ScIr2Cd in Fm-3m / r²SCAN / atomic volume: 16.6 Å3/atom
Hg4S3Se in P3m1 / SevenNet-l3i5 (machine-learned potential) / atomic volume: 28.0 Å3/atom
Sr4GeSeI2 in P2/m, no. 10 / r²SCAN / atomic volume: 36.8 Å3/atom
Ag2ZnSiO4 in Pc, +0.5% biaxial strain in the (010) plane / r²SCAN / first-shell Ag bond distance (max.): 2.526 Å